Computed values

Within ωB97M-V/SMD//B3LYP-D4, the aqueous oxidation of the Ge-Si bond of GeH(OH)2-SiH3 (a cluster model of SiGe) by ClO⁻ (3 further explicit waters, etchant at 1 mol/L, multistep oxidation) (remark: this method missed its lab check; the change with temperature is unreliable; only the oxidant's O transfer was searched, and its Cl transfer may be much faster; ωB97M-V's barriers for Ge and SiGe are far above those from measured etch rates) is found to have a Gibbs energy barrier at 80 °C (largest rise from the reactants or any minimum reached first) of 62.0 kJ/mol and a log10 of the Eyring rate per bond in s⁻¹ (80 °C, 1 mol/L of etchant) of 3.7.
HF-mediated Ge–O bond cleavage in Ge(GeH₃)(OH)₂–OGeH₃ in water, a cluster model of germanium's native oxide (3 additional explicit H₂O, etchant at 1 mol L⁻¹, associative reaction path) was studied in ωB97M-V/SMD//B3LYP-D4 (remark: this method missed its lab check; the change with temperature is unreliable), where its Gibbs energy barrier at 80 °C (largest rise from the reactants or any minimum reached first) equals 64.8 kJ/mol and its log10 of the Eyring rate per bond in s⁻¹ (80 °C, 1 mol/L of etchant) equals 3.3.
Within ωB97M-V/SMD//B3LYP-D4, the aqueous cleavage of the Si-N bond of SiF₃-N(SiH₃)₂ (a cluster model of silicon nitride) by NH₂OH attacking through its O (3 additional explicit H₂O, etchant at 1 mol L⁻¹, associative reaction path) (remark: this method missed its lab check; the change with temperature is unreliable; ωB97M-V's Si-N barriers are far below those from measured etch rates) is found to have a Gibbs energy barrier at 80 °C (largest rise from the reactants or any minimum reached first, even off the path) of 57.4 kJ/mol.
hydrolytic cleavage of the hafnium–oxygen bond of the HfO₂ model compound Hf(OH)₃-OHf(OH)₃ by H₃O⁺ in aqueous acid (6 additional explicit water molecules, 1 M etchant, hydrolysis) was studied in ωB97M-V/SMD//B3LYP-D4 (remark: this method missed its lab check; the change with temperature is unreliable; the metal has fewer neighbors than in many solids, so may react far more easily than its film; the metal may hold too few waters; ωB97M-V's barriers on metals are below measured ones; forms with a further bridge, which can be much lower, were left out), where its Gibbs energy barrier at 80 °C (largest rise from the reactants or any minimum reached first) equals 62.8 kJ/mol, its log10 of the Eyring rate per bond in s⁻¹ (80 °C, 1 mol/L of etchant) equals 3.6, its Gibbs energy barrier at 160 °C (largest rise from the reactants or any minimum reached first) equals 63.6 kJ/mol and its log10 of the Eyring rate per bond in s⁻¹ (160 °C, 1 mol/L of etchant) equals 5.3.
Within ωB97M-V/SMD//B3LYP-D4, the aqueous cleavage of the W-O bond of WO2(OH)-OWO2OH (a cluster model of WO3) by water (6 further explicit waters, in pure water, hydrolysis) (remark: this method missed its lab check; the change with temperature is unreliable; the metal has fewer neighbors than in many solids, so may react far more easily than its film; the metal may hold too few waters; ωB97M-V's barriers on metals are below measured ones; forms with a further bridge, which can be much lower, were left out) is found to have a Gibbs energy barrier at 80 °C (largest rise from the reactants or any minimum reached first) of 53.2 kJ/mol, a log10 of the Eyring rate per bond in s⁻¹ (80 °C, in pure water) of 5.0, a Gibbs energy barrier at 160 °C (largest rise from the reactants or any minimum reached first) of 55.1 kJ/mol and a log10 of the Eyring rate per bond in s⁻¹ (160 °C, in pure water) of 6.3.
acidic hydrolytic cleavage of the Zr-O bond joining Zr(OSiH₃)₂(OH) and OSiH₃ by H₃O⁺ in aqueous solution, as a cluster model of zirconium silicate (3 additional explicit water molecules, 1 M etchant, hydrolysis) was studied in ωB97M-V/SMD//B3LYP-D4 (remark: this method missed its lab check; the change with temperature is unreliable; the metal has fewer neighbors than in many solids, so may react far more easily than its film; the metal may hold too few waters; ωB97M-V's barriers on metals are below measured ones; forms with a further bridge, which can be much lower, were left out), where its Gibbs energy barrier at 80 °C (largest rise from the reactants or any minimum reached first) equals 46.0 kJ/mol, its log10 of the Eyring rate per bond in s⁻¹ (80 °C, 1 mol/L of etchant) equals 6.1, its Gibbs energy barrier at 160 °C (largest rise from the reactants or any minimum reached first) equals 45.3 kJ/mol and its log10 of the Eyring rate per bond in s⁻¹ (160 °C, 1 mol/L of etchant) equals 7.5.
splitting of Si(CH₃)(OH)₂–OSiH₃ (a cluster mimicking low-k organosilica) at the Si–O bond by F⁻ in water (2 additional explicit H₂O, etchant at 1 mol L⁻¹, associative reaction path) was studied in ωB97M-V/SMD//B3LYP-D4 (remark: this method missed its lab check; the change with temperature is unreliable), where its Gibbs energy barrier at 80 °C (largest rise from the reactants or any minimum reached first) equals 57.9 kJ/mol and its log10 of the Eyring rate per bond in s⁻¹ (80 °C, 1 mol/L of etchant) equals 4.3.
Within ωB97M-V/SMD//B3LYP-D4, the aqueous cleavage of the Si-B bond of SiH2(OH)-BH3⁻ (a cluster model of boron-doped silicon) by HF2⁻ with NH4⁺ (3 extra explicit H2O, [preassociated etchant] = 1 M, direct route, no adduct) (remark: this method missed its lab check; the change with temperature is unreliable) is found to have a Gibbs energy barrier at 80 °C (largest rise from the reactants or any minimum reached first) of 103.3 kJ/mol and a log10 of the Eyring rate per bond in s⁻¹ (80 °C, 1 mol/L of preassociated etchant) of -2.4.
Within ωB97M-V/SMD//B3LYP-D4, the wet-etch step in which water, helped by H₃PO₄, breaks the Si-O bond of SiF₃-OH in aqueous solution (3 additional explicit H₂O, etchant at 1 mol L⁻¹, associative reaction path) (remark: this method missed its lab check; the change with temperature is unreliable) is found to have a Gibbs energy barrier at 80 °C (largest rise from the reactants or any minimum reached first) of 52.4 kJ/mol, a log10 of the Eyring rate per bond in s⁻¹ (80 °C, 1 mol/L of etchant) of 5.1, a Gibbs energy barrier at 160 °C (largest rise from the reactants or any minimum reached first) of 69.2 kJ/mol and a log10 of the Eyring rate per bond in s⁻¹ (160 °C, 1 mol/L of etchant) of 4.6.
Within ωB97M-V/SMD//B3LYP-D4, the aqueous cleavage of the W-O bond of WO2(OH)-OWO2OH (a cluster model of WO3) by water (helped by NH3) (3 further explicit waters, etchant at 1 mol/L, hydrolysis) (remark: this method missed its lab check; the change with temperature is unreliable; the vibrations don't confirm a saddle; the metal has fewer neighbors than in many solids, so may react far more easily than its film; the metal may hold too few waters; ωB97M-V's barriers on metals are below measured ones; forms with a further bridge, which can be much lower, were left out) is found to have a Gibbs energy barrier at 80 °C (largest rise from the reactants or any minimum reached first) of 44.6 kJ/mol and a log10 of the Eyring rate per bond in s⁻¹ (80 °C, 1 mol/L of etchant) of 6.3.
the aqueous cleavage of the Si-O bond of Si(OH)3-OH by water (helped by NH4⁺) (3 additional explicit H₂O, etchant at 1 mol L⁻¹, associative reaction path) was studied in ωB97M-V/SMD//B3LYP-D4 (remark: this method missed its lab check; the change with temperature is unreliable), where its Gibbs energy barrier at 80 °C (largest rise from the reactants or any minimum reached first) equals 103.6 kJ/mol and its log10 of the Eyring rate per bond in s⁻¹ (80 °C, 1 mol/L of etchant) equals -2.5.
the aqueous cleavage of the Mo-N bond of MoO2(OH)-NHMoO2OH (a cluster model of the oxidised surface of a nitride of Mo) by HCl (3 further explicit waters, etchant at 1 mol/L, its parts already together, a path on which the metal first binds the new group) was studied in ωB97M-V/SMD//B3LYP-D4 (remark: this method missed its lab check; the change with temperature is unreliable; the metal has fewer neighbors than in many solids, so may react far more easily than its film; the metal may hold too few waters; ωB97M-V's barriers on metals are below measured ones; forms with a further bridge, which can be much lower, were left out), where its Gibbs energy barrier at 80 °C (largest rise from the reactants or any minimum reached first) equals 27.9 kJ/mol and its log10 of the Eyring rate per bond in s⁻¹ (80 °C, 1 mol/L of preassociated etchant) equals 8.7.
Within ωB97M-V/SMD//B3LYP-D4, Si–Si oxidation by HO₂⁻(aq) in silicon modeled as the SiH(SiH₃)₂-SiH₃ cluster (stepwise oxidative pathway, 1 M etchant, 2 added explicit waters) (remark: this method missed its lab check; the change with temperature is unreliable) is found to have a Gibbs energy barrier at 80 °C (largest rise from the reactants or any minimum reached first) of 65.0 kJ/mol and a log10 of the Eyring rate per bond in s⁻¹ (80 °C, 1 mol/L of etchant) of 3.2.
In-Sb bond breaking by HBr(aq) in InSb modeled as an In(OH)₂(H₂O)-SbH₂ cluster (explicit solvation by 3 extra waters, 1 molar etchant in preassociated form, bond from metal to entering group formed first) was studied in ωB97M-V/SMD//B3LYP-D4 (remark: this method missed its lab check; the change with temperature is unreliable; the metal has fewer neighbors than in many solids, so may react far more easily than its film; the metal may hold too few waters; ωB97M-V's barriers on metals are below measured ones), where its Gibbs energy barrier at 80 °C (largest rise from the reactants or any minimum reached first) equals 134.6 kJ/mol and its log10 of the Eyring rate per bond in s⁻¹ (80 °C, 1 mol/L of preassociated etchant) equals -7.0.
Within ωB97M-V/SMD//B3LYP-D4, the aqueous cleavage of the Si-C bond of SiF3-CH2Cl (a cluster model of a low-k film, as made or after a plasma) by HF (3 further explicit waters, etchant at 1 mol/L, associative path) (remark: this method missed its lab check; the change with temperature is unreliable) is found to have a Gibbs energy barrier at 80 °C (largest rise from the reactants or any minimum reached first) of 135.6 kJ/mol and a log10 of the Eyring rate per bond in s⁻¹ (80 °C, 1 mol/L of etchant) of -7.2.
hydrolytic Sn–N bond cleavage with H₃O⁺ in acidic aqueous solution (oxidised tin nitride surface modelled as a Sn(OH)₃-NHSn(OH)₃ cluster) (3 additional explicit water molecules, 1 M etchant, hydrolysis) was studied in ωB97M-V/SMD//B3LYP-D4 (remark: this method missed its lab check; the change with temperature is unreliable; rough, as its top isn't a saddle; the metal has fewer neighbors than in many solids, so may react far more easily than its film; the metal may hold too few waters; ωB97M-V's barriers on metals are below measured ones; forms with a further bridge, which can be much lower, were left out), where its Gibbs energy barrier at 80 °C (largest rise from the reactants or any minimum reached first) equals 68.0 kJ/mol, its log10 of the Eyring rate per bond in s⁻¹ (80 °C, 1 mol/L of etchant) equals 2.8, its Gibbs energy barrier at 160 °C (largest rise from the reactants or any minimum reached first) equals 69.8 kJ/mol and its log10 of the Eyring rate per bond in s⁻¹ (160 °C, 1 mol/L of etchant) equals 4.5.